compound  symmetry  system  method  result
trigonal Co2PdAl3  P-3m1  -  DFT (LDA)  density of states within about 0.4 eV of the Fermi level 0.602 states/eV per atom; largest spin moment on one atom 0.000 μB
ZnPd3Cu4  Im-3m  -  DFT (r2SCAN)  density of states within about 0.4 eV of the Fermi level 0.322 states/eV per atom; highest zone-centre vibration of the computed cell 249.6 cm⁻¹
Ti7MnGe4  C2/m  +1.6% biaxial strain in the (001) plane  DFT (LDA)  density of states within about 0.4 eV of the Fermi level 0.752 states/eV per atom
orthorhombic CdPbGeO4  Pmc2_1  -  DFT (LDA)  density of states within about 0.4 eV of the Fermi level 0.127 states/eV per atom
Ta3Cr2MoCo3Pt3  P-1  -  DFT-PBEsol  density of states within about 0.4 eV of the Fermi level 0.873 states/eV per atom; spin polarisation near the Fermi level 7.83 %; shear modulus (Hill average) 132.0 GPa; Young's modulus (Hill average) 337.8 GPa; highest zone-centre vibration of the computed cell 273.0 cm⁻¹; largest spin moment on one atom 1.040 μB
NaLi2O9  Imm2  -  rev-vdW-DF2  density of states within about 0.4 eV of the Fermi level 0.255 states/eV per atom
cubic Ga4Bi3Sb  P-43m  -  hybrid DFT (HSE06)  density of states within about 0.4 eV of the Fermi level 0.040 states/eV per atom; highest zone-centre vibration of the computed cell 201.5 cm⁻¹; energy of mixing from GaSb and GaBi in the F-43m structure 5.109 meV/atom
HfMo4Se9Te  P3m1  -  BEEF-vdW  density of states within about 0.4 eV of the Fermi level 0.642 states/eV per atom
tetragonal Fe2CoNiPd4P4  I-42m  +6.75% shear deformation between [100] and [001]  WC  density of states within about 0.4 eV of the Fermi level 0.384 states/eV per atom
SnTeSe  P1  -  rVV10  density of states within about 0.4 eV of the Fermi level 0.553 states/eV per atom; highest zone-centre vibration of the computed cell 158.7 cm⁻¹; energy of mixing from SnSe2 and SnTe2 in the P-3m1 structure 20.06 meV/atom
HfNb2Te6  P-31m  -  HISS  density of states within about 0.4 eV of the Fermi level 0.460 states/eV per atom
monoclinic ordered Ca0.5Sr0.5Au2  C2/m  -  DFT (LDA)  density of states within about 0.4 eV of the Fermi level 0.327 states/eV per atom